First-principles data

* wurtzite CdS, O dopant on a S site (O_S): r2SCAN+rVV10 Bader charge of the O atom (defect charge 0) -1.21 e
* aqueous [Hg(NH₃)₃(H₂O)₂]²⁺ ion, singlet, trigonal-bipyramidal structure: ωB97M-V/SMD//B3LYP-D4 with no outer waters lowest Wiberg bond order from Hg to ammonia 0.18, highest Wiberg bond order from Hg to ammonia 0.30, Wiberg bond order from Hg to water 0.04